Calculated properties

r2SCANh run on Se2I2BrCl (P1) (remark: doubtful: it includes the strain energy of another functional's geometry) finished: formation energy referenced to the P1 phases of SeICl and SeIBr = 0.561 meV/atom